Computed values

Within HSE06, LuIrF6 (space group R-3) is found to have a formation energy of -2.87 eV per atom.

Within r²SCAN, BaScCuTe3 (space group P21/m) is found to have a formation energy of -1.36 eV per atom.

Within HSE06, NaLiS (space group P4/nmm) is found to have a formation energy of -1.31 eV per atom.

Ga3Al2P4As (space group R3m) was studied in r2SCAN+D4, where its formation energy equals -0.58 eV per atom.